Computed values

We ran r2SCAN on the Ge–Ge complex (Ge(Y)–Ge(Y)) in cubic yttrium oxide (q = +2, 6-fold coordinated Y site, host Y–O bond lengths 2.25–2.33 Å) (remark: such values missed their lab check) and found that its O 1s initial-state CLS (binding-energy scale, perfect-crystal reference) of one atom at a distance of 1.4 Å from the defect centre is 1.07 eV, its O 1s initial-state CLS (binding-energy scale, perfect-crystal reference) of one atom at a distance of 1.5 Å from the defect centre is 1.11 eV, its O 1s initial-state CLS (binding-energy scale, perfect-crystal reference) of one atom at a distance of 2.5 Å from the defect centre is 1.46 eV, its O 1s initial-state CLS (binding-energy scale, perfect-crystal reference) of one atom at a distance of 2.6 Å from the defect centre is 1.49 eV, its average change in oxygen 1s binding energy from its perfect-crystal value for 2 atoms 2.7 Å from the defect center (initial-state approximation) is 1.46 eV and its O 1s initial-state CLS (binding-energy scale, perfect-crystal reference) of one atom at a distance of 3.4 Å from the defect centre is -0.01 eV.